First-principles data

Crystal & Space group & System & Theory & Remark & Defect formation enthalpy ΔH$_f$ [eV] \\
\hline
WGeSi & I4mm, no. 107 & neutral Si vacancy, 27-atom cell, from the pure elements & DFT-LDA & doubtful: it includes the strain energy of another functional's geometry & 2.11 \\
Si$_2$SnGe & Pmm2, no. 25 & neutral Si vacancy (next to 4 Ge), 24-atom cell, from the pure elements & DFT (PBEsol) & - & 2.30 \\
GaAlP$_2$ & P$\bar{4}$m2, no. 115 & neutral H interstitial defect, 32-atom cell, from the pure elements & PBE+D3(BJ) & doubtful: it includes the strain energy of another functional's geometry & 1.93 \\
cubic Ag$_2$O & Pn$\bar{3}$m, no. 224 & neutral Ag vacancy, 24-atom cell, O-rich & r2SCAN+D4 & - & 0.84 \\
FeI$_2$ & P$\bar{3}$m1, no. 164 & neutral Fe self-interstitial, 24-atom cell, I-rich & rev-vdW-DF2 & - & 2.22 \\
SnGe$_7$ & Amm2, no. 38 & neutral Ge vacancy (site 2 of 5), 32-atom cell, Sn-rich & DFT (PBE) & - & 1.62 \\
Sn2S3Te & P3m1 & neutral S vacancy (site 1 of 3), 24-atom cell, from the pure elements & PBE+D3(BJ) & - & 1.81 \\
GaS & R-3m & neutral Ga vacancy, under +2.4% of biaxial strain in the (0001) plane, 64-atom cell, S-rich & PBE+D3(BJ) & - & 1.08 \\
GaAl3O6 & Cm & neutral O vacancy (site 5 of 6), 30-atom cell, from the pure elements & DFT (PBE) & - & 5.14 \\
bixbyite In$_2$O$_3$ & - & neutral O self-interstitial, 40-atom cell, O-rich & DFT (PBEsol) & doubtful: it includes the strain energy of another functional's geometry & 1.30 \\
TaSnSe$_4$ & P$\bar{3}$m1, no. 164 & neutral Sn vacancy, 24-atom cell, from the pure elements & r2SCAN+rVV10 & doubtful: it includes the strain energy of another functional's geometry & 3.94 \\
LiBeAs & P4/nmm, no. 129 & neutral Li vacancy, 48-atom cell, from the pure elements & r2SCAN meta-GGA & doubtful: it includes the strain energy of another functional's geometry & 1.62 \\
half-Heusler LuNiSb & F-43m & neutral Sb vacancy, 24-atom cell, from the pure elements & r2SCAN meta-GGA & doubtful: it includes the strain energy of another functional's geometry & 4.67 \\
matlockite-type BaFBr & - & neutral Ba vacancy, 24-atom cell, from the pure elements & SevenNet-0 (machine-learned potential) & - & 8.03 \\
LaGaTe$_3$ & P3m1, no. 156 & neutral Te on the Ga site, 35-atom cell, from the pure elements & optB88-vdW & doubtful: it includes the strain energy of another functional's geometry & 1.95 \\
Ga$_6$PAs$_5$ & P3m1, no. 156 & neutral As vacancy (site 2 of 5), 36-atom cell, from the pure elements & DFT (PBEsol) & doubtful & 3.05 \\